First-principles data

When TaV₂O₆ in Amm2 is calculated with r²SCAN+U shifted to the HSE06 gap, the refractive index n along [100] at λ = 589 nm is 2.18, the refractive index n along [010] at λ = 589 nm is 2.29 and the refractive index for 589 nm light polarised parallel to the c-axis is 2.88.